HSE06 predicts that Cd3STe2 (I-4m2) has a calculated band gap Eg of 1.35 eV.

PBEsol gives CdGaS2Cl (P2/m) a calculated band gap Eg of 0.63 eV.

optB88-vdW predicts that Ge2Sb2Se5 (Cm) (+1.6% biaxial strain in the (010) plane) has a calculated band gap Eg of 0.18 eV.

HSE06@PBE predicts that Cs3AgO (P63/mmc) (-3% biaxial strain in the (10-10) plane, other dimensions held) has a calculated band gap Eg of 2.50 eV.

SCAN predicts that ZnNb2Se6 (P4_2/mnm) (at 8 gigapascals) has a calculated band gap Eg of 0.00 eV.

PBE predicts that HfZr2GeO8 (I-4) ((001)-plane biaxial strain: +1%) has a calculated band gap Eg of 4.17 eV.

HSE06@PBE gives Ge2SiN4 (Pm) (strained +3.6% in shear between [001] and [010]) a calculated band gap Eg of 4.38 eV.

r2SCAN predicts that In5GaAl2As6Sb2 (Pm) (lattice parameters set to In5GaAl2P6Sb2 values) has a calculated band gap Eg of 0.00 eV.

PBE gives ordered InP0.8As0.2 (Imm2) (+1.5% uniaxial deformation along [010]) (remark: doubtful: the gap is so narrow that the bands may be crossed or inverted) a calculated band gap Eg of 0.13 eV.

PBEsol gives Al3P2As (P3m1) (under biaxial strain of -2.4% in the (0001) plane, other dimensions fixed) a calculated band gap Eg of 0.98 eV.

WC predicts that Sc3GaC (Pm-3m) has a calculated band gap Eg of 0.00 eV.

r2SCAN predicts that MnFe2CoNi8 (Pmm2) (+2.4% uniaxial deformation along [010]) has a calculated band gap Eg of 0.00 eV.

PBEsol predicts that SnSi3C4 (Cm) has a calculated band gap Eg of 1.87 eV.

GW (G0W0@PBE) predicts that ordered In0.5Al0.5N (P3m1) (lattice parameters set to InGaN2 values) has a calculated band gap Eg of 1.22 eV. In experiments on In0.5Al0.5N (alloy, wurtzite, P63mc), the optical gap is 2.56 eV (film, sputtered on sapphire, degenerate n-type 10^20-10^21 cm-3, Burstein-Moss shifted).

r2SCAN gives hydrophilite (calcium chloride) ((010)-plane biaxial strain: -1.2%) (remark: doubtful: the cell may not be fully relaxed) a calculated band gap Eg of 5.92 eV. In experiments on unstrained CaCl2 (Pnnm), the band gap is 10.5 eV (single crystal, XPS and quantum yield).

WC gives BaPbNb2O6 (Fm-3m) a calculated band gap Eg of 0.00 eV.